{"compound": "trigonal AuSnAs", "space_group": "P3m1, trigonal", "system": "aluminum at the tin position (AlSn), 1/9 substitution", "method": "PBEsol", "density of states within about 0.4 eV of the Fermi level [states/eV per atom]": 0.494}
{"compound": "tetragonal MgAu6Ge", "space_group": "P4/mmm, tetragonal", "system": "tin at the germanium position (SnGe), 1/4 substitution", "method": "r²SCAN", "density of states within about 0.4 eV of the Fermi level [states/eV per atom]": 0.335}